HSE06 on r2SCAN geometries predicts that an In atom (bonded to 4 O at 2.03 to 2.18 Å) in amorphous InGaZnO4 generated with a cooling rate of 3 K/ps (defect-free, quenched sample 5) (remark: such values missed their lab check, which had only other elements; a learned potential made the glass) has a QCC C_Q for In-115 of -290 MHz.
LAK on r2SCAN geometries predicts that an In atom (bonded to 5 O; to 6 O without the defect; 2.45 Å from the defect) at an O vacancy (charge +2; the missing O was bonded to 2 In and 1 Zn; nearest metals Zn at 2.1 Å, In at 2.4 Å, In at 2.4 Å, Zn at 3.0 Å and In at 3.3 Å) in non-crystalline In–Ga–Zn oxide with [In]:[Ga]:[Zn] = 5:1:6 (remark: such values missed their lab check, which had only other elements; a learned potential made the glass; includes a lasting rearrangement of the glass) has a QCC C_Q for In-115 of 130 MHz.
r2SCAN gives an In atom (bonded to 5 O; 3.48 Å from the defect) at an O vacancy holding two H (charge 0; as two H on metals; the missing O was bonded to 4 In; nearest metals In at 2.0 Å, In at 2.1 Å, In at 2.9 Å, In at 3.2 Å and In at 3.6 Å) in amorphous In2O3 (remark: such values missed their lab check, which had only other elements; a learned potential made the glass; the structure isn't a minimum in HSE06) a QCC C_Q for In-115 of -148 MHz and an EFG asymmetry parameter η of 0.72.
LAK on r2SCAN geometries predicts that an In atom (bonded to 6 O; 3.72 Å from the defect) at an O vacancy holding one H (charge -1; as H on metal; the missing O was bonded to 2 In, 1 Ga and 1 Zn; nearest metals Zn at 1.8 Å, In at 1.8 Å, Zn at 2.5 Å, In at 2.7 Å and In at 3.5 Å) in amorphous In-Ga-Zn oxide (In:Ga:Zn = 4:1:1) (remark: such values missed their lab check, which had only other elements; a learned potential made the glass; it may ionize in a larger cell; metals trap two of the electrons, and in HSE06 such forms are almost never as stable as charge +1) has a QCC C_Q for In-115 of 157 MHz.
LAK on r2SCAN geometries predicts that an In atom (bonded to 6 O; 3.81 Å from the defect) at an O vacancy (charge 0; the missing O was bonded to 4 In; nearest metals In at 1.9 Å, In at 2.2 Å, In at 2.6 Å, In at 2.7 Å and Zn at 3.2 Å) in non-crystalline In–Ga–Zn oxide with [In]:[Ga]:[Zn] = 2:1:1 (remark: such values missed their lab check, which had only other elements; a learned potential made the glass) has a QCC C_Q for In-115 of 242 MHz.
HSE06 on r2SCAN geometries gives an In atom (bonded to 5 O at 2.05 to 2.20 Å) in amorphous In-Ga-O with In:Ga = 3:1 (defect-free, quenched sample 3) (remark: such values missed their lab check, which had only other elements; a learned potential made the glass) a QCC C_Q for In-115 of -269 MHz.
r2SCAN predicts that an In atom (neighbours O at 2.06, 2.17, 2.20 and 2.44 Å; H at 1.75 Å; nearest metal Zn at 3.07 Å; 1.75 Å from the defect) at an O vacancy holding two H (charge 0; as two H on metals; the missing O was bonded to 1 In and 3 Zn; nearest metals Zn at 1.9 Å, Zn at 2.1 Å, In at 2.1 Å, Zn at 2.8 Å and Zn at 3.3 Å) in amorphous In-Ga-Zn oxide (In:Ga:Zn = 3:1:1) (remark: such values missed their lab check, which had only other elements; a learned potential made the glass) has a QCC C_Q for In-115 of -349 MHz and an EFG asymmetry parameter η of 0.30.